{"compound": "Sb at an Ni site in a-Ni60Nb40", "system": "site-averaged", "method": "r2SCAN meta-GGA", "remark": "not checked against measurements; a learned potential made the glass; only 2 sites gave a value; sites were chosen for an easy hop of the host's atom", "solute–vacancy binding energy for an adjacent Ni vacancy (positive = attraction) [eV]": 0.47, "energy barrier for hopping into an adjacent Ni vacancy [eV]": 0.16}